Simulation summary

| Compound | Space group | Case | Method | Remark | net magnetization [μB per atom] |
|---|---|---|---|---|---|
| monoclinic Fe2NS3 | No. 12 | C2/m order with 0% unlike pairs | r2SCAN | - | 0.2 |
| orthorhombic Al3GaMn | No. 74 | spins ferromagnetic | SOGGA | - | 0.1 |
| rhombohedral Pt5Pu | No. 160 | - | MGGAC | - | 0.0 |
| Nb5Fe | P4/mmm | - | r2SCAN | - | 0.1 |
| monoclinic MgMnMo2O8 | No. 3 | -0.5% biaxial strain in the (010) plane | PBEsol | - | 0.4 |
| monoclinic CuO8V3 | No. 12 | -0.5% biaxial strain in the (010) plane | r2SCAN | doubtful: the result may have an error that comes from the set-up or the analysis | 0.2 |
| tetragonal FePt2Zn | No. 123 | +1.2% biaxial strain in the (001) plane | LDA | - | 0.8 |
| rhombohedral CrCsTe2 | No. 160 | at 1 GPa | MGGAC | - | 0.8 |